Calculated properties

According to r2SCAN shifted to the HSE06 gap, Ba₅Sb₂O₁₁ in C2/c has a lowest photon energy with direct absorption coefficient α_dir ≥ 1 μm⁻¹ of 5.28 eV, a calculated absorption onset relative to the band gap of 0.68 eV, a lowest photon energy with direct absorption coefficient α_dir ≥ 10 μm⁻¹ of 6.13 eV, a direct contribution to the absorption coefficient at 589 nm of 0.00 per μm and an ideal PCE at 0.5 μm absorber thickness (direct transitions only) of 0.0 %.
According to r2SCAN, SnNi₂Ca₂ in Cmmm has a total DOS at the Fermi energy calculated with SOC of 0.58 per eV per atom.